Simulation summary

PBEsol+D3(BJ) gives cubic arsenic monosulfide (space group F4̄3m, no. 216) (remark: doubtful: it includes the strain energy of another functional's geometry) an energy relative to the C2/c structure of 541.8 meV/atom. AM05 gives orthorhombic KAlTe₂ (space group Cccm, no. 66) (remark: doubtful: it includes the strain energy of another functional's geometry) an energy relative to the C2/c structure of 41.91 meV/atom. DFT-HSE06 predicts that rhombohedral SmAg₂Zn (space group R3̄m, no. 166) (remark: doubtful: it includes the strain energy of another functional's geometry) has an energy relative to the C2/c structure of 117.8 meV/atom. AM05 gives NaBiTi2O6 (space group P4mm) (remark: doubtful: it relaxed to a cell whose proportions differ from the given one's by over 8%) an energy relative to the C2/c structure of -47.49 meV/atom. DFT-PBEsol predicts that alpha-silver antimony sulfide (space group C2/c, no. 15) (space group Cc before optimization) has an energy relative to the C2/c structure of 0.000 meV/atom. DFT (LDA) gives monoclinic Mg₂Al (space group P2₁/m, no. 11) (remark: doubtful: it includes the strain energy of another functional's geometry) an energy relative to the C2/c structure of 9.83 meV/atom.